Calculations on a surface Hf atom (bonded to 3 O and 4 F, and to N of the adsorbate; 2.6 Å below the adsorbate-free surface's top heavy atom) beside intact adsorbed SiMe3(NHSiMe3) on F-terminated amorphous HfO2 (6.7 F nm⁻²) (adsorbed at a surface density of 0.84 × 10¹⁴ per cm²) with PBEsol ΔSCF on r2SCAN+rVV10 geometries (remark: its lab check passed, but had no case like this; one small patch, and a learned potential made the glass; the surface is metastable, as it has a lower form; less sure for a transition metal in a compound) yield an E_B(Hf 4f7/2) − E_B(substrate Hf 4f7/2) of 0.67 eV. Calculations on a Hf atom (bonded to 4 O, and to O of the surface) of intact adsorbed Hf(OEt)4 on a-SiO2 functionalized with OH at 4.1 groups/nm² (adsorbed at a surface density of 0.34 × 10¹⁴ per cm²) with r2SCAN ΔSCF on r2SCAN+rVV10 geometries (remark: not checked against measurements; one small patch, and a learned potential made the glass; the surface is metastable, as it has a lower form; at best metastable, as a reacted form is lower; less sure for a transition metal in a compound) yield a core-level Hf 4f7/2 binding-energy shift (relative to Hf bonded to 4 O in gaseous Hf(OEt)4) of 0.36 eV, an initial-state part of the Hf 4f7/2 shift (relative to Hf bonded to 4 O in gaseous Hf(OEt)4) of 0.93 eV and a final-state (screening) part of the Hf 4f7/2 shift (relative to Hf bonded to 4 O in gaseous Hf(OEt)4) of -0.57 eV. With PBEsol ΔSCF on r2SCAN+rVV10 geometries, we obtain for a Hf atom (in C7H11HfN; bonded to N and 5 C, and to 2 O of the surface) of the adsorbed product of the step O-H* + O-Hf(C5H5)(NMe2)2* → (O)2Hf(C5H5)(NMe2)* + HNMe2 (earlier: HfCp(NMe2)3 binds at O-H and loses NMe2 as HNMe2) on hydroxylated (0001) slab of hexagonal La2O3 (OH coverage: 10.0 nm⁻²) (adsorbed at a surface density of 0.83 × 10¹⁴ per cm²) (remark: not checked against measurements; one of several forms of this termination; the surface is metastable, as it has a lower form; the product may have lower forms; a little less sure, as it converged slowly; less sure for a transition metal in a compound) a core-level shift (CLS) of Hf 4f7/2 referenced to Hf with 3 N and 5 C bonded neighbors in the isolated HfCp(NMe2)3 molecule of -1.18 eV. Calculations on a Hf atom (in C11H24HfN3, which has no bond to the surface; bonded to 3 N and 5 C) of reacted HfCp(NMe2)3 (turned into C11H24HfN3 (with H from the slab, with no bond to the surface)) on TiN(111), with a full layer of O in the places of the next N, and H on one O in three (coverage 0.62 per nm²) with r2SCAN ΔSCF on r2SCAN+rVV10 geometries (remark: not checked against measurements; an idealized termination; other products may be lower; a charge-transfer final state, so the main line may lie higher; less sure for a transition metal in a compound) yield a core-level Hf 4f7/2 binding-energy shift (relative to Hf bonded to 3 N and 5 C in gaseous HfCp(NMe2)3, after adding the adsorbate-free surface's work function) of -0.31 eV and a final-state (screening) part of the Hf 4f7/2 shift (relative to Hf bonded to 3 N and 5 C in gaseous HfCp(NMe2)3, after adding the adsorbate-free surface's work function) of -2.39 eV. With RPBE ΔSCF on r2SCAN+rVV10 geometries, we obtain for a Hf atom (bonded to 4 N) of intact adsorbed Hf(NEtMe)4 on bare, unpassivated NiSi(010) (space group No. 62, Pnma setting, b shortest) (adsorbed at a surface density of 0.44 × 10¹⁴ per cm²) (remark: not checked against measurements; the thin slab distorts; the surface is metastable, as it has a lower form; less sure for a transition metal in a compound) a core-level Hf 4f7/2 binding-energy shift (relative to Hf bonded to 4 N in gaseous Hf(NEtMe)4, after adding the adsorbate-free surface's work function) of 0.83 eV. With r2SCAN ΔSCF on r2SCAN+rVV10 geometries, we obtain for a Hf atom (bonded to 4 I, and to O of the surface) of intact adsorbed HfI4 on amorphous Si2N2O slab with 1.7 NH2/nm², 3.4 OH/nm² and 3.4 NH/nm² on its surface (adsorbed at a surface density of 0.85 × 10¹⁴ per cm²) (remark: not checked against measurements; one small patch, and a learned potential made the glass; the surface is metastable, as it has a lower form; a bond of the surface opens; less sure for a transition metal in a compound) a Hf 4f7/2 CLS relative to Hf coordinated to 4 I in an isolated HfI4 molecule of -2.21 eV, an initial-state Hf 4f7/2 chemical shift referenced to Hf bonded to 4 I atoms in the free HfI4 molecule of -1.48 eV and a final-state contribution to the Hf 4f7/2 core-level shift relative to Hf bonded to 4 I in gas-phase HfI4 of -0.73 eV.